First-principles data

Formula & Symmetry & System & Theory & Remark & Result \\
\hline
CoBrCl & - & 2D sheet & MACE-MPA-0 (machine-learned potential) & - & lowest optical phonon at the zone centre (negative if imaginary) 68.48 cm⁻¹ \\
AgSbAsI & Pmc2$_{1}$, #26 & - & GGA-PBEsol & - & density of states within about 0.4 eV of the Fermi level 0.328 states/eV per atom \\
In$_{8}$Te$_{3}$Se$_{3}$S$_{2}$ & P3m1, #156 & - & r2SCAN+D4 & - & calculated band gap 0.4 eV \\
cubic perovskite PbSnO$_{3}$ & Pm$\bar{3}$m, #221 & - & GGA-PBE & doubtful & hole mass (harmonic mean over directions) 1.649 m_e \\